Simulation summary

formula; space group; system; functional; remark; concentration of defects at which the phonon thermal conductivity at 300 K falls by 10% [cm⁻³]; concentration of defects at which the phonon thermal conductivity at 300 K falls by 50% [cm⁻³]
aluminum antimonide; F-43m, #216; Zr on the Al site, defects of charge +1, ignoring scattering from mobile carriers; r2SCAN + T-matrix and Boltzmann transport; "this method missed its lab check on dopants that give free carriers; the defect's scattering is probably a little low"; 2.9e+18; 4.3e+19
MgO; Fm-3m; Re on Mg's site, charge -1, no free-carrier scattering; HSE06 (partly with r2SCAN force constants) + T-matrix and Boltzmann transport; "the same calculation in r2SCAN missed its lab check on dopants that give free carriers; the defect's scattering is probably a little low"; 1.1e+19; 1.8e+20